Simulation summary

tetragonal ZnInGaTe₄ (I-4, #82); r2SCAN+D4; lowest zone-center optical phonon frequency (negative if imaginary): 54.23 cm^-1
orthorhombic ordered Cd₀.₂₅Hg₀.₇₅Te (Amm2, #38), +5.4% shear strain between [001] and [100]; PBEsol+D3; lowest zone-center optical phonon frequency (negative if imaginary): 15.00 cm^-1
orthorhombic Ta₄Nb₄MnFe (Cmmm, #65), +1.6% uniaxial strain along [010]; r2SCAN; lowest zone-center optical phonon frequency (negative if imaginary): 78.97 cm^-1
tetragonal WPtAu (I4mm, #107); MACE-MPA-0 (machine-learned potential); lowest zone-center optical phonon frequency (negative if imaginary): 70.28 cm^-1
SrSnWO6 (P312); PBE0-1/3; lowest zone-center optical phonon frequency (negative if imaginary): 76.61 cm^-1
cubic Pt₂CuAl (Fm-3m, #225); HSE06; lowest zone-center optical phonon frequency (negative if imaginary): 112.2 cm^-1
trigonal AlB₅N₆ (P3m1, #156); r2SCAN; lowest zone-center optical phonon frequency (negative if imaginary): 163.6 cm^-1; average κL at room temperature: 210.2 W/(m·K); phonon thermal conductivity κph in the plane normal to c at room temperature: 270.3 W/(m·K); isotropic average of the lattice thermal conductivity tensor at room temperature in the absence of isotopic disorder: 263.2 W/(m·K)
tetragonal RhAg₃Zn₄ (P4/mmm, #123); SevenNet-l3i5 (machine-learned potential); lowest zone-center optical phonon frequency (negative if imaginary): 43.21 cm^-1
orthorhombic MoPt (Pmma, #51); HSE06; lowest zone-center optical phonon frequency (negative if imaginary): 99.79 cm^-1
half-Heusler ScPtSb (F-43m, #216); r2SCAN; lowest zone-center optical phonon frequency (negative if imaginary): 153.6 cm^-1; average κL at room temperature: 11.98 W/(m·K); isotropic average of the lattice thermal conductivity tensor at room temperature in the absence of isotopic disorder: 12.05 W/(m·K)
NiGe (P4/nmm), on the lattice of NiSi; PBEsol; lowest zone-center optical phonon frequency (negative if imaginary): 157.7 cm^-1
tetragonal SrPb₂Bi (P4/mmm, #123), -1.6% biaxial strain in the (110) plane; vdW-DF-C09 (remark: doubtful: the differences between the cells may be largely numerical noise or rounding); lowest zone-center optical phonon frequency (negative if imaginary): 52.62 cm^-1
Hf2RhCu3 (P4mm), at 16 GPa; PET-OMat-S (machine-learned potential); lowest zone-center optical phonon frequency (negative if imaginary): 85.89 cm^-1
orthorhombic Hf₂N₂Se (Immm, #71); PBEsol; lowest zone-center optical phonon frequency (negative if imaginary): 47.24 cm^-1; average electronic part of the relative permittivity: 8.551; long-wavelength refractive index n∞ averaged over polarisation directions: 2.924
monoclinic Cd₂HgSe₃ (Cc, #9), +1.5% biaxial strain in the (001) plane; optPBE-vdW; lowest zone-center optical phonon frequency (negative if imaginary): 22.24 cm^-1
orthorhombic ordered RhSn₁.₅Ge₀.₅ (Fmm2, #42); PBEsol; lowest zone-center optical phonon frequency (negative if imaginary): 64.35 cm^-1
monoclinic gallium vanadate (P2/c, #13); r2SCAN; lowest zone-center optical phonon frequency (negative if imaginary): 107.0 cm^-1; average electronic part of the relative permittivity: 6.673; long-wavelength refractive index n∞ averaged over polarisation directions: 2.583
PtSiGe (Pmn21); r2SCAN; lowest zone-center optical phonon frequency (negative if imaginary): 85.20 cm^-1
SrCaPb2TeS3 (Pm); PBEsol; lowest zone-center optical phonon frequency (negative if imaginary): 25.44 cm^-1; average electronic part of the relative permittivity: 8.397; long-wavelength refractive index n∞ averaged over polarisation directions: 2.898
YSc3O8 (Cm), -0.8% biaxial strain in the (010) plane; r2SCAN; lowest zone-center optical phonon frequency (negative if imaginary): 154.8 cm^-1; average electronic part of the relative permittivity: 4.333; long-wavelength refractive index n∞ averaged over polarisation directions: 2.082
orthorhombic Ti₃Ru (Immm, #71); PET-OMat-S (machine-learned potential); lowest zone-center optical phonon frequency (negative if imaginary): 156.5 cm^-1
tetragonal NbAuAl₂ (P4/mmm, #123), +2% biaxial strain in the (100) plane; HSE06; lowest zone-center optical phonon frequency (negative if imaginary): 65.40 cm^-1
orthorhombic ZrRhNiCu (Pmmm, #47); PBEsol; lowest zone-center optical phonon frequency (negative if imaginary): 154.2 cm^-1
InAlP2 (I-42d), +1.5% biaxial strain in the (001) plane; r2SCAN; lowest zone-center optical phonon frequency (negative if imaginary): 87.48 cm^-1